{"compound": "Sr2Ca6RhAg", "space_group": "Fm-3m", "method": "r2SCAN", "absorptive part of the interband relative permittivity at 0.5 eV": 38, "absorptive part of the interband relative permittivity at 0.75 eV": 28, "absorptive part of the interband relative permittivity at 1 eV": 28, "absorptive part of the interband relative permittivity at 1.25 eV": 22, "absorptive part of the interband relative permittivity at 1.5 eV": 12, "absorptive part of the interband relative permittivity at 2 eV": 7.4}
{"compound": "V3Se4", "space_group": "C2/m", "method": "r2SCAN", "absorptive part of the interband relative permittivity at 0.5 eV": 5.6, "absorptive part of the interband relative permittivity at 0.75 eV": 5.3, "absorptive part of the interband relative permittivity at 1 eV": 7.2, "absorptive part of the interband relative permittivity at 1.25 eV": 11, "absorptive part of the interband relative permittivity at 1.5 eV": 9.9, "absorptive part of the interband relative permittivity at 2 eV": 7.5}
{"compound": "Mo6AlSn", "space_group": "Pm-3", "method": "r2SCAN", "absorptive part of the interband relative permittivity at 0.5 eV": 69, "absorptive part of the interband relative permittivity at 0.75 eV": 57, "absorptive part of the interband relative permittivity at 1 eV": 41, "absorptive part of the interband relative permittivity at 1.25 eV": 39, "absorptive part of the interband relative permittivity at 1.5 eV": 34, "absorptive part of the interband relative permittivity at 2 eV": 32}
{"compound": "Rh3PdGa4", "space_group": "Pmmm", "method": "r2SCAN", "absorptive part of the interband relative permittivity at 0.5 eV": 42, "absorptive part of the interband relative permittivity at 0.75 eV": 39, "absorptive part of the interband relative permittivity at 1 eV": 25, "absorptive part of the interband relative permittivity at 1.25 eV": 19, "absorptive part of the interband relative permittivity at 1.5 eV": 15, "absorptive part of the interband relative permittivity at 2 eV": 12}